Formula & Symmetry & Case & Functional & Result \\
\hline
AlHg₂CuS₄ & #82 & N_{S} defect, growth conditions most conducive to defect formation & r²SCAN with HSE06 band edges & formation energy with Fermi level at valence band top (charge +2) 3.25 eV; formation energy with Fermi level at valence band top (charge -1) 3.79 eV \\
Ru₃Hf₂Sb₂ (011̄2) surface & #160 & terminated by 2 Sb over 2 Ru, from the bulk band edges & r²SCAN & ionization potential 4.53 eV \\
BaSi2O2N2 & Pbcn & (110) surface, ending in SiN over O, from the bulk band edges & r²SCAN & ionization potential 5.23 eV \\
IrMn₂Ba₃O₉ (101̄1) surface & #166 & terminated by half a layer of BaO over Ba & r²SCAN & work function 3.07 eV \\